Calculated properties

PBEsol on HSE06 geometries gives a Ga-on-As antisite in zinc-blende gallium(III) arsenide [F-43m] (charge +1, spin 3/2, about Td symmetry) (remark: the ground state is unsure) a net spin on all the As atoms of 1.30 electrons and a net spin on all the Ga atoms of 1.70 electrons.